DFT results

1. gas-phase reaction BMe2(OtBu) → BMe2 + OtBu: PBE0-D3(BJ) length of the B-O bond to the dissociating ligand before dissociation 1.357 Å, total Wiberg-Mayer bond index to the leaving ligand 1.23, k<sub>rel</sub> (relaxed force constant) of the bond undergoing dissociation 621 N/m, q<sub>Bader</sub>(LG), reactant (LG = leaving group) -0.78 e, bond snapping energy (electronic, unrelaxed fragments) 572 kJ mol⁻¹